According to MACE-MPA-0+D3(BJ) (machine-learned potential), ordered InSe0.75S0.25 (space group R3m) (+0.5% axial strain in the [11-20] direction) has a lowest optical phonon at the zone centre (negative if imaginary) of 17.09 cm⁻¹.
According to DFT-PBEsol, ordered Sn0.4Ge0.6S0.4Te0.6 (space group Cm) (-0.5% axial strain in the [100] direction) has a lowest optical phonon at the zone centre (negative if imaginary) of 31.60 cm⁻¹.
According to PET-OMat-S+D3(BJ) (machine-learned potential), ordered Mg0.25Cd0.25Zn0.5O (space group P3m1) has a lowest optical phonon at the zone centre (negative if imaginary) of 49.67 cm⁻¹, a mean lattice thermal conductivity at 300 K of 13.54 W/(m K), a lattice thermal conductivity across the c axis at 300 K of 17.10 W/(m K), a lattice thermal conductivity along the c axis at 300 K of 6.406 W/(m K) and a mean lattice thermal conductivity at 300 K with a single isotope of each element of 14.40 W/(m K).
At the DFT-r2SCAN level, AlAuHf (space group P-6m2) shows a lowest optical phonon at the zone centre (negative if imaginary) of 78.03 cm⁻¹.
According to DFT-r2SCAN, GaB2P2Sb (space group P3m1) (external pressure of 10 GPa) has a lowest optical phonon at the zone centre (negative if imaginary) of 81.97 cm⁻¹.
At the DFT-PBEsol level, lithium aluminum selenide (LiAlSe2) (space group P-3m1) shows a lowest optical phonon at the zone centre (negative if imaginary) of 131.5 cm⁻¹, a mean electronic relative permittivity of 7.444, a long-wavelength refractive index (mean over directions) of 2.728 and a birefringence (extraordinary less ordinary index) of -0.214.
At the HSE12s+SOC level, PtV (space group P4/mmm) ((001) in-plane biaxial strain of +1%) shows a lowest optical phonon at the zone centre (negative if imaginary) of 177.3 cm⁻¹.
According to Stillinger-Weber (force field), ordered Zn0.25Hg0.75Se (space group Amm2) has a lowest optical phonon at the zone centre (negative if imaginary) of 21.25 cm⁻¹.
At the BEEF-vdW level, B11 AgTi (uniaxial [110] strain of +2.4%, laterally clamped) shows a lowest optical phonon at the zone centre (negative if imaginary) of 80.18 cm⁻¹.
According to DFT-HSE06, MgRaPH (space group P3m1) ((0001) in-plane biaxial strain of -1%) has a lowest optical phonon at the zone centre (negative if imaginary) of 119.9 cm⁻¹.
According to PET-OMat-S (machine-learned potential), V3B4 (space group Immm) (-2% axial strain in the [100] direction) has a lowest optical phonon at the zone centre (negative if imaginary) of 248.4 cm⁻¹.
According to DFT-HSE06, Fe2LaC2 (space group I4/mmm) ((001) in-plane biaxial strain of +4.5%) has a lowest optical phonon at the zone centre (negative if imaginary) of 106.5 cm⁻¹.
According to DFT-PBEsol, ordered Mg0.4Cd0.2Zn0.4S (space group I-4m2) (+3% biaxial strain parallel to (001), zero out-of-plane strain) has a lowest optical phonon at the zone centre (negative if imaginary) of 49.87 cm⁻¹, a mean electronic relative permittivity of 5.286, a long-wavelength refractive index (mean over directions) of 2.299 and a birefringence (extraordinary less ordinary index) of -0.041.
At the DFT-r2SCAN level, Mn2B2Si (space group Cmmm) shows a lowest optical phonon at the zone centre (negative if imaginary) of 179.3 cm⁻¹.
According to WC, HgBr3 (space group C2) (remark: doubtful: it relaxed to a cell whose proportions differ from the given one's by over 8%) has a lowest optical phonon at the zone centre (negative if imaginary) of 17.78 cm⁻¹.
According to MACE-MPA-0 (machine-learned potential), Pd2HfO6 (space group P-31m) has a lowest optical phonon at the zone centre (negative if imaginary) of 140.9 cm⁻¹.